First-principles data

monoclinic TiNb5 (C2/m, No. 12) | DFT-r2SCAN | mean distance between the Nb site and its first-shell neighbors: 3.021 Å